Computed values

Calculations on Zr3CN [R32, No. 155] with HSE12 yield a calculated E_g of 0.0 eV. Calculations on HfWSn [I4/mmm, No. 139] with PET-MAD-S 1.6 (machine-learned potential) yield a bulk modulus B of 130 GPa. Calculations on Co2Al2Si [P-3m1, No. 164] (uniaxial strain ∥ [0001]: +2%) with HSE06 yield a minimum optical phonon frequency ω_min at the Γ point (imaginary modes negative) of 236.4 cm⁻¹. With HSE06, we obtain for Al3NP2 [Imm2] (at 20 GPa) a maximum first-shell bond length around nitrogen of 1.919 Å and a volume change of -12.55 %. Calculations on ordered PbSe0.75Te0.25 [R3m, No. 160] with HSE06 yield a ΔE_f of -0.4 eV/atom. Calculations on PdPt3 [I4/mmm] (on the lattice of PdCu3) with HSE06 (remark: without LO-TO splitting) yield a highest Γ-point phonon frequency of 296 cm⁻¹. Experiment gives AlN (P63mc) a thermal conductivity of 2.5 W/(cm K), or 250 W/(m K) (single crystal, 300 K, grown by sublimation). Experiment gives unstrained AlN (P63mc) a thermal conductivity of 260 W/(m K) (substrate ceramic). Experiment gives unstrained AlN (wurtzite, P63mc) a thermal conductivity of 2.85 W/(cm K) (300 K, highest measured value). With PET-OMAD-S (machine-learned potential), we obtain for wurtzite aluminum nitride [P6_3mc, No. 186] (ε_biax = -1.5% in the (11-20) plane) an average κ_L at room temperature of 336.8 W/m-K, a κ_ph(300 K) perpendicular to the c axis of 342.7 W/m-K, a c-axis phonon thermal conductivity κ_ph at room temperature of 325.0 W/m-K and an average κ_L at room temperature (isotopically pure) of 337.3 W/m-K. Calculations on SrPb3S4 [R-3m, No. 166] with HSE06 yield a calculated minimum direct band gap of 1.467 eV. Calculations on Ca6HfO8 [Fm-3m, No. 225] with HSE06+BSE yield an E_b^exc of the direct-exciton ground state of 0.775 eV, a lowest optically allowed excitonic transition energy of 5.133 eV and a RI at 589 nm (incl. excitons) of 1.891. Calculations on GeSi5 [Imm2, No. 44] (uniaxial strain ∥ [001]: +3%) with WC yield a calculated E_g of 0.3 eV. With r2SCAN+rVV10, we obtain for Mg2Sc6C [Fm-3m, No. 225] (in the Mg2Sc6O lattice) an electronic density of states near the Fermi level (within about 0.2 eV) of 0.995 states/eV per atom. With r2SCAN-L, we obtain for ordered SrGa0.5Al0.5 [R3m, No. 160] (remark: doubtful: it includes the strain energy of another functional's geometry) a ΔE_f of -0.4 eV/atom. Calculations on Hg2Zn3Se4Te [R3m] (-0.5% biaxial strain in the (0001) plane) with PBEsol yield an average volume per atom of 26 A^3/atom. Calculations on Cs2Pd2PtSe4 [Fmmm, No. 69] (ε_biax = -1.5% in the (010) plane) with r2SCAN yield an average volume per atom of 29 A^3/atom. Calculations on LaCuSnS3 [P2_1/m, No. 11] (ε_biax = +1% in the (001) plane) with HSE06 yield a calculated E_g of 2.0 eV. With PBEsol, we obtain for BaWS4 [I4_1/a, No. 88] an average volume per atom of 27 A^3/atom.